Computed values

HSEsol gives InCuPd₂ (No. 123) a calculated bandgap of 0.00 eV.
DFT (PBEsol) predicts that HgCdMgTe₃ (No. 8) has a conduction-band effective mass of 0.07 mₑ.
HSE06 hybrid DFT gives GeSbTe₃ (No. 11) (external pressure of 1 GPa) a calculated bandgap of 0.00 eV.
HSE06 hybrid DFT gives In₂Ni₂Ge (No. 164) (remark: doubtful: it includes the strain energy of another functional's geometry) an E_form of -0.21 eV atom⁻¹.
OFR2 gives In₂LiPd (No. 225) a DOS within ~0.2 eV of E_F of 0.261 states/eV per atom and a mean Fermi velocity ⟨v_F⟩ of 10.51 10⁵ m/s.
PET-OMat-S+D3(BJ) (machine-learned potential) gives Zn₂BeSSe₂ (No. 44) a mean atomic volume of 19.5 Å^3/atom.
r2SCAN meta-GGA predicts that AlTiMg₂ (No. 123) has a basal-plane ρ_e-ph at room temperature of 13.01 μΩ·cm, a ρ_c (phonon-limited, 300 K) of 19.70 μΩ·cm, a λ_ep of 0.163 and an electron mean free path at room temperature of 11.81 nm.
DFT (PBEsol) predicts that Mg₃NBi (No. 221) has a conduction-band effective mass of 0.20 mₑ.
WC gives V2ZnCu (P4mm) (on the lattice of V2AuCu) a calculated bandgap of 0.00 eV.
DFT (PBEsol) gives SnPd₃Mg₂ (No. 164) (remark: without LO-TO splitting) a highest Γ-point phonon frequency of 270 cm-1.
DFT (PBEsol) gives zinc-blende aluminum monophosphide (+1.5% biaxial strain parallel to (111)) a static dielectric constant κ of 10.7. Experimentally, unstrained AlP (F-43m) has a static permittivity of 9.8 (300 K).
vdW-DF-cx gives Ti (titanium) (No. 70) a DOS within ~0.2 eV of E_F of 2.083 states/eV per atom and a mean Fermi velocity ⟨v_F⟩ of 2.320 10⁵ m/s.